AuNb$_5$Ta$_2$ (I4/mmm) by DFT (r2SCAN) → G 64.3 GPa, modulus of elasticity 174 GPa, Poisson's ratio ν 0.35, crystal density 12 g/cm^3, modulus of hydrostatic compression 192 GPa, universal anisotropy index A^U 0.01
Sc4MgIr3 (R-3m) by DFT (r2SCAN) → ρλ along the worst axis 22.0 ×10⁻¹⁶ Ω m²
monazite SmPO4 by DFT (r2SCAN) → valence-band separation E$_{v1}$ − E$_{v2}$ 0.03 eV
BiCrO$_3$ (P2$_1$/c) by r2SCAN+U → O 2p orbital occupancy per atom 5.0, occupied O 2p band center relative to the valence band maximum -3.60 eV